{"formula": "CoGe", "sg": "Pm-3m", "case": "(110) facet, 8.2 Å slab", "xc": "AM05", "remark": "doubtful: it includes the strain energy of another functional's geometry", "surface energy γ [J m-2]": 0.88}
{"formula": "Ba2YNbO6", "sg": "Fm-3m", "case": "(110) surface, 5.9 Å film", "xc": "DFT-r2SCAN", "surface energy γ [J m-2]": 1.35}
{"formula": "PtNiGeSi", "sg": "Pmn21", "case": "(010) surface, 10.8 Å film", "xc": "WC", "remark": "doubtful: it includes the strain energy of another functional's geometry", "surface energy γ [J m-2]": 1.70}
{"formula": "HfWN2", "sg": "P-6m2", "case": "(11-20) facet, 4.4 Å slab", "xc": "DFT-r2SCAN", "surface energy γ [J m-2]": 2.80}
{"formula": "BaCa2Sb2", "sg": "P-3m1", "case": "(11-20) facet, 7.6 Å slab", "xc": "PET-OMat-S (machine-learned potential)", "surface energy γ [J m-2]": 0.55}
{"formula": "ordered Ta0.5Nb0.5C", "sg": "R-3m", "case": "(11-20) facet, 6.2 Å slab", "xc": "SevenNet-l3i5 (machine-learned potential)", "surface energy γ [J m-2]": 2.47}
{"formula": "lautite (CuAsS)", "case": "(100) facet, 11.4 Å slab", "xc": "DFT-PBEsol", "remark": "doubtful: it includes the strain energy of another functional's geometry", "surface energy γ [J m-2]": 0.54}
{"formula": "Ta2O5", "sg": "Cmmm", "case": "(010) surface, 19.7 Å film", "xc": "revPBE", "remark": "doubtful: it includes the strain energy of another functional's geometry", "surface energy γ [J m-2]": 0.53}
{"formula": "InGaAlP3", "sg": "Imm2", "case": "(010) surface, 4.0 Å film", "xc": "PET-OMat-S (machine-learned potential)", "surface energy γ [J m-2]": 0.57}
{"formula": "Hf2Ge", "sg": "I4/mcm", "case": "(101) facet, 8.2 Å slab", "xc": "MACE-MPA-0 (machine-learned potential)", "surface energy γ [J m-2]": 1.83}
{"formula": "low quartz (SiO2)", "case": "(0001) facet, 9.1 Å slab", "xc": "MACE-MPA-0 (machine-learned potential)", "surface energy γ [J m-2]": 2.20, "lab value": "SiO2 (quartz, P3121): mean surface energy = 0.78 J/m² (powder)"}
{"formula": "L10 NiFe", "sg": "P4/mmm", "case": "(101) facet, 6.2 Å slab", "xc": "DFT (LDA)", "remark": "doubtful: it includes the strain energy of another functional's geometry", "surface energy γ [J m-2]": 2.70}
{"formula": "Ti3Pt3Ge2Si", "sg": "P3m1", "case": "(11-20) surface, 4.2 Å film", "xc": "PET-OMat-S (machine-learned potential)", "surface energy γ [J m-2]": 1.73}
{"formula": "D03 Fe3Si", "case": "(110) facet, 5.9 Å slab", "xc": "DFT-PBE", "surface energy γ [J m-2]": 2.24}
{"formula": "B2 KI", "case": "(110) facet, 6.1 Å slab", "xc": "PET-MAD-S 1.6+D3(BJ) (machine-learned potential)", "surface energy γ [J m-2]": 0.23, "lab value": "KI (Fm-3m): surface energy = 0.139 J/m² ((001) face, extrapolated to 0 K, cleavage or contact angle)"}
{"formula": "Fe2Ni3", "sg": "C2/m", "case": "(100) facet, 7.1 Å slab", "xc": "DFT-r2SCAN", "remark": "doubtful: it includes the strain energy of another functional's geometry", "surface energy γ [J m-2]": 2.50}
{"formula": "AlB2N2P", "sg": "Imm2", "case": "(100) surface, 7.7 Å film", "xc": "PBE+D3", "remark": "doubtful: it includes the strain energy of another functional's geometry", "surface energy γ [J m-2]": 1.54}
{"formula": "Al5PAs4", "sg": "I-4", "case": "(100) surface, 13.4 Å film", "xc": "DFT-PBEsol", "surface energy γ [J m-2]": 1.39}
{"formula": "bcc Li", "case": "(110) facet, 7.3 Å slab", "xc": "DFT-PBE", "surface energy γ [J m-2]": 0.48}
{"formula": "Ni", "sg": "Fm-3m", "case": "(001) surface, 21.1 Å film", "xc": "MEAM (force field)", "surface energy γ [J m-2]": 1.94, "lab value": "Ni (Fm-3m): mean surface energy = 1.82 J/m²"}
{"formula": "AgCuS", "sg": "Cmcm", "case": "(010) surface, 10.3 Å film", "xc": "LAK", "remark": "doubtful: it includes the strain energy of another functional's geometry", "surface energy γ [J m-2]": 0.38}
{"formula": "ZrTi2N3", "sg": "P-3m1", "case": "(10-10) facet, 10.7 Å slab", "xc": "SevenNet-0 (machine-learned potential)", "surface energy γ [J m-2]": 2.14}
{"formula": "ordered FeGe0.5Si0.5", "sg": "P21", "case": "(100) facet, 4.6 Å slab", "xc": "DFT-r2SCAN", "remark": "doubtful: it includes the strain energy of another functional's geometry", "surface energy γ [J m-2]": 1.18}
{"formula": "MnCoAl2", "sg": "P4/mmm", "case": "(110) facet, 7.9 Å slab", "xc": "PET-OMat-S (machine-learned potential)", "surface energy γ [J m-2]": 1.91}
{"formula": "Li3As", "sg": "P6/mmm", "case": "(11-20) surface, 6.8 Å film", "xc": "DFT-PBEsol", "remark": "doubtful: it includes the strain energy of another functional's geometry", "surface energy γ [J m-2]": 0.59}
{"formula": "GaAs", "sg": "R-3m", "case": "(0001) surface, 20.0 Å film", "xc": "WC", "remark": "doubtful: it includes the strain energy of another functional's geometry", "surface energy γ [J m-2]": 1.27, "lab value": "GaAs (F-43m): surface energy = 0.76 J/m² ((110) face, fracture surface energy)"}
{"formula": "SnGeO4", "sg": "I41/a", "case": "(001) surface, 10.9 Å film", "xc": "PBEsol+D3", "remark": "doubtful: it includes the strain energy of another functional's geometry", "surface energy γ [J m-2]": 1.08}
{"formula": "Nb2C", "sg": "P-3m1", "case": "(10-10) facet, 10.9 Å slab", "xc": "revPBE", "remark": "doubtful: it includes the strain energy of another functional's geometry", "surface energy γ [J m-2]": 2.99}
{"formula": "HfTaSi", "sg": "Amm2", "case": "(010) facet, 5.3 Å slab", "xc": "DFT-PBE", "surface energy γ [J m-2]": 2.11}
{"formula": "Ga3PAs2", "sg": "P3m1", "case": "(11-20) facet, 7.9 Å slab", "xc": "DFT-PBEsol", "surface energy γ [J m-2]": 0.72}
{"formula": "NbCd3", "sg": "Pm-3m", "case": "(111) facet, 7.3 Å slab", "xc": "DFT-r2SCAN", "surface energy γ [J m-2]": 1.47}
{"formula": "Cd5HgSe3Te3", "sg": "Cm", "case": "(010) surface, 20.0 Å film", "xc": "PET-OMat-S+D3(BJ) (machine-learned potential)", "surface energy γ [J m-2]": 0.37}